First-principles data

the reaction CH3CH2CH3* → CH3CH2CH2* + H* on Ru(0001) was studied in rev-vdW-DF2 (remark: this method missed its lab check), where its activation barrier from the adsorbed reactant equals 0.65 eV and its energy of the transition state relative to the gas-phase reactant equals 0.24 eV. Within r²SCAN+rVV10//rev-vdW-DF2, Ti(CH₃)Cl_ad → Ti(CH₃)_ad + Cl_ad on TiSi₂(021) (C49 phase, Si termination, axes b > c > a) (remark: the same calculation in rev-vdW-DF2 missed its lab check) is found to have an activation barrier from the adsorbed reactant of 0.80 eV. CH₃N(C)CH₂CN(CH)CH₃* dissociation into CH₃N(C)CH₂C* and CH₃NCH* on Ni(111) was studied in r²SCAN+rVV10//rev-vdW-DF2 (remark: the same calculation in rev-vdW-DF2 missed its lab check), where its activation barrier from the adsorbed reactant equals 0.63 eV. Within optB88-vdW//rev-vdW-DF2, the reaction SiI2* → SiI* + I* on Mo(111) (remark: the same calculation in rev-vdW-DF2 missed its lab check; the path may rise further; only an estimate, as no saddle converged; a reactant or product has no intact minimum; further bonds break past the saddle) is found to have an activation barrier from the adsorbed reactant of 0.00 eV and an energy of the transition state relative to the gas-phase reactant of -4.07 eV. the reaction MoHCp2* → MoH(Cp)* + (Cp)* on Si-terminated tetragonal MoSi2(112) was studied in rev-vdW-DF2 (remark: this method missed its lab check), where its activation barrier from the adsorbed reactant equals 0.94 eV. the decomposition of adsorbed Rh(CO)₄ to adsorbed Rh(CO)₃ and CO over the rhodium (111) surface with 4.0 preadsorbed CO per square nanometer (slab area 1.01 × 10⁻¹⁴ cm² per cell) was studied in r²SCAN+rVV10//rev-vdW-DF2 (remark: the same calculation in rev-vdW-DF2 missed its lab check on clean surfaces' barriers; a ligand is bound by another atom than usual; the slab's lower magnetic state isn't used), where its activation barrier from the adsorbed reactant equals 0.20 eV. the reaction SiF2N(CH3)2* → SiFN(CH3)2* + F* on Si-terminated TaSi2(10-12) was studied in r²SCAN+rVV10//rev-vdW-DF2 (remark: the same calculation in rev-vdW-DF2 missed its lab check), where its activation barrier from the adsorbed reactant equals 1.30 eV. Within optB88-vdW//rev-vdW-DF2, the reaction (Cp)* → CHCHCHCHCH* on Si-terminated CoSi2(111) (remark: the same calculation in rev-vdW-DF2 missed its lab check) is found to have an activation barrier from the adsorbed reactant of 0.93 eV. Within r²SCAN+rVV10//rev-vdW-DF2, the reaction RuF4* → RuF3* + F* on Al-terminated RuAl(100) precovered with 5.6 CH3 per nm² (1.07 nm² cell) (remark: the same calculation in rev-vdW-DF2 missed its lab check on clean surfaces' barriers; the layer rearranges into a higher form than its reference, and a lower one may exist) is found to have an activation barrier from the adsorbed reactant of 0.77 eV, a reverse activation barrier from the separately adsorbed products of 1.95 eV and an energy of the transition state less that on the clean surface, both relative to the gas of 1.28 eV. Within r²SCAN+rVV10//rev-vdW-DF2, the surface reaction SiCl₂(ads) → SiCl(ads) + Cl(ads) on Ni/Si-terminated NiSi(111) with 13.0 Si adatoms per nm² (slab area 1.16 × 10⁻¹⁴ cm² per cell) (remark: the same calculation in rev-vdW-DF2 missed its lab check on clean surfaces' barriers) is found to have an activation barrier from the adsorbed reactant of 0.68 eV, a reverse activation barrier from the separately adsorbed products of 0.95 eV, an energy of the transition state relative to the gas-phase reactant of -1.63 eV and an energy of the transition state less that on the clean surface, both relative to the gas of 0.83 eV. the H-transfer step from adsorbed CH₃NCH₂ to the Cu(111) surface, CH₃NCH₂* → CH₂NCH₂* + H* was studied in RPBE//rev-vdW-DF2, where its activation barrier from the adsorbed reactant equals 1.48 eV and its energy of the transition state relative to the gas-phase reactant equals 1.45 eV. the reaction SiF3CH3* → CH3* + SiF3* on Ni-terminated δ-Ni2Si(100) (axes b < a < c) was studied in rev-vdW-DF2 (remark: this method missed its lab check), where its activation barrier from the adsorbed reactant equals 0.70 eV and its energy of the transition state relative to the gas-phase reactant equals 0.27 eV.